First-principles data

Sr3Ga3Ge2SbO14 (P321), (10-10) surface / r²SCAN / VBM depth below vacuum: 6.25 eV
(010) AcO4Ta surface (Cmc2_1) / r²SCAN / VBM depth below vacuum: 6.48 eV
(120) Be3GeN5P surface (Pna2_1) / r²SCAN / VBM depth below vacuum: 5.71 eV
Mg2SnP2Te (I-4m2), (116) surface / r²SCAN+rVV10 / VBM depth below vacuum: 5.70 eV
(101) CuNaSnTe2 surface (Pnma) / r²SCAN / VBM depth below vacuum: 3.72 eV
(001) O4PtZn2 surface (P2_1/m) / r²SCAN / VBM depth below vacuum: 5.73 eV
(0001) layered lithium chromium oxide surface / r²SCAN / VBM depth below vacuum: 2.34 eV
orthorhombic CaHfO3 (Pnma), (011) surface / r²SCAN / VBM depth below vacuum: 6.04 eV
(0001) LiNdS2 surface (R-3m) / r²SCAN+rVV10 (remark: 4f levels left out) / VBM depth below vacuum: 5.14 eV
(10-1) AlGeNdO6Sr surface (C2/c) / r²SCAN (remark: 4f levels left out) / VBM depth below vacuum: 6.50 eV
(112) Ba3CO5 surface (I4/mcm) / r²SCAN / VBM depth below vacuum: 4.52 eV
(10-1) AgCsS3Zr surface (P2_1/m) / r²SCAN / VBM depth below vacuum: 2.09 eV
Hf2O3S (Pcca), (010) surface / r²SCAN / VBM depth below vacuum: 7.55 eV
(111) MoN6Zr3 surface (Ia-3) / r²SCAN / VBM depth below vacuum: 5.34 eV
(010) CaCd2MgS4 surface (Pc) / r²SCAN / VBM depth below vacuum: 5.93 eV
NaNbSe2 (P63/mmc), (0001) surface / r²SCAN+rVV10 / VBM depth below vacuum: 1.99 eV
silicon carbide (SiC) (P4_2/mnm), (100)-oriented surface / r²SCAN / VBM depth below vacuum: 5.46 eV [measured: SiC (phase not stated): ionisation energy 6.5 eV (approximate value)]
(001) AgBHg2S4 surface (I-42m) / r²SCAN / VBM depth below vacuum: 5.20 eV
(100) CaGeHfO5 surface (C2/c) / r²SCAN / VBM depth below vacuum: 6.73 eV
sodium chromate (Na2CrO4) (R-3), (11-20)-oriented surface, treated as non-magnetic / r²SCAN+U / VBM depth below vacuum: 6.86 eV
lithium indium telluride (LiInTe2) (Pna2_1), (010)-oriented surface / r²SCAN / VBM depth below vacuum: 5.85 eV
(010) MoO7RbRe surface (Cmc2_1) / r²SCAN+U+rVV10 / VBM depth below vacuum: 5.47 eV
(001) tetragonal holmium pyrogermanate surface / r²SCAN (remark: 4f levels left out) / VBM depth below vacuum: 6.04 eV
PaOI3 (C2/m), (20-1) surface / r²SCAN+rVV10 / VBM depth below vacuum: 6.35 eV